Simulation summary

| Formula | Case | Theory | Remark | Result |
|---|---|---|---|---|
| a-InGaZnO4 at a low density of 4.75 g/cm³ | O atom (neighbours Zn at 1.97 Å (which has 5 O), Zn at 2.02 Å (4 O), In at 2.15 Å (5 O), In at 2.23 Å (6 O)), defect-free, quenched sample 2, 1 eV broadening, energy scale calibrated to ZnO's measured peak | LAK with a full core hole on r²SCAN geometries | not checked against measurements; a learned potential made the glass | O K-edge XANES peak height (absolute cross section, peak 1 of 3) 0.84 Mb; O K-edge absorption cross section at the 2nd of 3 peaks 0.72 Mb; peak absorption cross section σ_peak at the oxygen K edge (3rd peak out of 3) 0.58 Mb |
| amorphous In-Ga oxide (In:Ga = 1:1) | O atom (neighbours Ga at 2.11 Å (which has 5 O), In at 2.11 Å (6 O), In at 2.22 Å (5 O), In at 2.28 Å (7 O)), defect-free, quenched sample 4, 1 eV broadening, energy scale calibrated to ZnO's measured peak | r²SCAN with a full core hole | not checked against measurements; a learned potential made the glass | O K-edge XANES peak height (absolute cross section, peak 1 of 2) 1.21 Mb; O K-edge absorption cross section at the 2nd of 2 peaks 1.01 Mb |